Computed values

rev-vdW-DF2 gives L12 HfRh3 a net magnetic moment of 0.00 μB/atom. AM05 gives Ni2O4Si spinel (remark: in its own antiferromagnetic order) a net magnetic moment of 0.00 μB/atom. B3LYP predicts that As2Mn2Zn [P-3m1, #164] (remark: in its own antiferromagnetic order) has a net magnetic moment of 0.00 μB/atom. DFT-LDA gives As2BaMn2 [I4/mmm, #139] a net magnetic moment of 0.60 μB/atom. rVV10 gives MnO3Si [P2_1/c, #14] (remark: in its own antiferromagnetic order) a net magnetic moment of 0.00 μB/atom. PBE+D3 predicts that rhombohedral NiS (remark: D3 may have made this false) has a net magnetic moment of 0.00 μB/atom. r2SCAN+rVV10 gives D022 Al3V a net magnetic moment of 0.00 μB/atom. PBE+D3 predicts that B4U [P4/mbm, #127] (remark: in its own antiferromagnetic order) has a net magnetic moment of 0.00 μB/atom.